{"compound": "Cd3SeTe2", "space_group": "P3m1, no. 156", "system": "-3.6% strain along [0001], no Poisson relaxation", "method": "LDA", "calculated lowest direct band-gap energy E_dir [eV]": 0.334}
{"compound": "Mn2FeCo9", "space_group": "P4/mmm, no. 123", "method": "PBE", "total magnetic moment per atom [μB per atom]": 1.80}
{"compound": "MnP-type FeAs", "space_group": "Pnma", "system": "+1.6% biaxial strain in the (001) plane", "method": "LDA", "largest atomic spin magnetic moment [μ_B]": 1.242, "observed": "unstrained FeAs (MnP type, Pnma): ordered moment = 0.5 μB (for Fe, double helix magnetic order)"}
{"compound": "ordered Hf0.75Ti0.25N", "space_group": "Pmm2, no. 25", "system": "-2.25% strain along [001], no Poisson relaxation", "method": "vdW-DF", "calculated E_gap [eV]": 0.00}